DFT results

r2SCAN with spin–orbit coupling + a Boltzmann size-effect model predicts that LaCu2Si2 [I4/mmm] (no grain boundaries, completely diffuse surface scattering, orientation average) (remark: not checked against measurements; its bulk resistivity comes from a calculation that missed its lab check) has a 295 K resistivity of a square nanowire, 5 nm × 5 nm cross-section of 42.5 uOhm cm, a 295 K resistivity of a square nanowire, 10 nm × 10 nm cross-section of 27.6 uOhm cm, a 295 K resistivity of a square nanowire, 20 nm × 20 nm cross-section of 20.0 uOhm cm and a 295 K resistivity of a square nanowire, 50 nm × 50 nm cross-section of 15.5 uOhm cm. r2SCAN + a Boltzmann size-effect model predicts that D1a WNi4 ((111) single crystal, in-plane transport perpendicular to [10-1], fully diffuse surface scattering (p = 0)) (remark: not checked against measurements; its bulk resistivity comes from a calculation that missed its lab check) has a 295 K resistivity of a square nanowire, 5 nm × 5 nm cross-section of 59.5 uOhm cm, a 295 K resistivity of a square nanowire, 10 nm × 10 nm cross-section of 44.5 uOhm cm and a 295 K resistivity of a square nanowire, 20 nm × 20 nm cross-section of 37.1 uOhm cm. r2SCAN + a Boltzmann size-effect model predicts that Ca2Pt2Cd [Immm] ((111) single crystal, in-plane transport perpendicular to [1-10], fully diffuse surface scattering (p = 0)) (remark: not checked against measurements; its bulk resistivity comes from a calculation that missed its lab check) has a 295 K resistivity of a square nanowire, 5 nm × 5 nm cross-section of 52.9 uOhm cm, a 295 K resistivity of a square nanowire, 10 nm × 10 nm cross-section of 32.6 uOhm cm and a 295 K resistivity of a square nanowire, 20 nm × 20 nm cross-section of 22.4 uOhm cm.